Simulation summary

## monoclinic ZrO₂ (P2₁/c), C_O–Ga_Zr pair, defect charge +1, O site with CN = 3, C1 point symmetry
RPBE at r2SCAN's lattice results
remark: the structure may be metastable in r2SCAN
average distance between the defect C atom and 2 neighboring O atoms: 1.437 angstrom